transition-state theory on HSE06-D3(BJ)//r²SCAN+rVV10 predicts that the reaction [CHO2]* + Ru(EtCp)2 → EtCp* + [CHO2]Ru(EtCp) (Ru(EtCp)2 = bis(ethylcyclopentadienyl)ruthenium) at a full inhibitor layer of HCOOH (bound by HCOOH + NH2* → CHO2* + NH3; 4.3 per nm²), less one molecule per cell, on non-crystalline Si<sub>3</sub>N<sub>4</sub> with 4.3 surface NH<sub>2</sub> and 4.3 surface NH per square nanometer (1.16 nm² slab cell, gas phase at 10 Pa) (remark: not checked against measurements; a higher saddle may lie on the way; crowded by its periodic images; from a constrained structure, not a true saddle; its edge-sharing tetrahedra may be unusually reactive; one patch of a glass that a learned potential made; the slab has a lower form; with estimated vibrations) has a base-10 logarithm of the per-site net rate in s⁻¹ at 150 °C, assuming no competing reactions of -41.2, a base-10 logarithm of the per-site net rate in s⁻¹ at 250 °C, assuming no competing reactions of -33.6 and a base-10 logarithm of the per-site net rate in s⁻¹ at 350 °C, assuming no competing reactions of -28.4.

transition-state theory on rev-vdW-DF2//r²SCAN+rVV10 predicts that the reaction [C2H3O2]* + HfCp2Me2 → Me* + [C2H3O2]Hf(C5H5)2Me (HfCp2Me2 = bis(cyclopentadienyl)dimethylhafnium) at a full inhibitor layer of acetic acid (bound by AcOH + OH* → C2H3O2* + H2O; 3.4 per nm²) on amorphous SiO<sub>2</sub> with 4.1 OH per 100 Å² of surface (1.45 nm² slab cell, gas phase at 10 Pa) (remark: not checked against measurements; a higher saddle may lie on the way; an unconfirmed saddle; one patch of a glass that a learned potential made; the separated products may be too high; the slab has a lower form; with estimated vibrations) has a base-10 logarithm of the per-site net rate in s⁻¹ at 150 °C, assuming no competing reactions of -7.2, a base-10 logarithm of the per-site net rate in s⁻¹ at 250 °C, assuming no competing reactions of -6.2 and a base-10 logarithm of the per-site net rate in s⁻¹ at 350 °C, assuming no competing reactions of -5.5.

transition-state theory on optB88-vdW//r²SCAN+rVV10 predicts that the reaction O-H* + HfCp(NMe2)3 → O-Hf(C5H5)(NMe2)2* + HNMe2 (HfCp(NMe2)3 = (cyclopentadienyl)tris(dimethylamido)hafnium) at a full inhibitor layer of trimethoxy(propyl)silane (bound by Si(nPr)(OMe)3 + H* → SiC5H13O2* + CH4O; 2.5 per nm²) on amorphous HfO<sub>2</sub> with 6.7 OH per 100 Å² of surface (1.19 nm² slab cell, gas phase at 10 Pa) (remark: not checked against measurements; from a constrained structure, not a true saddle; one patch of a glass that a learned potential made; the final products' energy is unknown; with estimated vibrations) has a base-10 logarithm of the per-site net rate in s⁻¹ at 150 °C, assuming no competing reactions of -46.2, a base-10 logarithm of the per-site net rate in s⁻¹ at 250 °C, assuming no competing reactions of -38.8 and a base-10 logarithm of the per-site net rate in s⁻¹ at 350 °C, assuming no competing reactions of -33.7.

transition-state theory on r²SCAN+rVV10 gives the reaction RuCp2 → C10H9Ru* + H* (by C-H scission; RuCp2 = bis(cyclopentadienyl)ruthenium) at a full inhibitor layer of (dimethylamino)trimethylsilane (bound by SiMe3(NMe2) → SiC5H14N* + ½ H2; 1.9 per nm²), less one molecule per cell, on bare Ru(0001) slab (1.57 nm² slab cell, gas phase at 10 Pa) (remark: not checked against measurements; other bonds change too; the inhibitors move aside, over an unknown barrier; with estimated vibrations) a base-10 logarithm of the per-site net rate in s⁻¹ at 150 °C, assuming no competing reactions of 4.2, a base-10 logarithm of the per-site net rate in s⁻¹ at 250 °C, assuming no competing reactions of 4.2 and a base-10 logarithm of the per-site net rate in s⁻¹ at 350 °C, assuming no competing reactions of 4.1.